Simulation summary

| Compound | Space group | Case | Method | Remark | WF [eV] |
|---|---|---|---|---|---|
| HfMoN | P4/nmm, No. 129 | (110) surface, t$_{film}$ = 9.0 Å | MS-B86bl | - | 3.5 |
| CrCo$_{3}$ | - | (0001)-oriented slab, around 8 angstroms thick, outermost cobalt swapped out for iron | DFT-PBEsol | doubtful | 5.3 |
| LuAuIn | P$\bar{6}$2m, No. 189 | (10$\bar{1}$0) surface, t$_{film}$ = 13.3 Å | DFT-HSE06 | - | 3.8 |
| Ag$_{4}$Al | I4/m, No. 87 | (110) surface, t$_{film}$ = 9.0 Å | DFT-HSE06 | doubtful | 3.9 |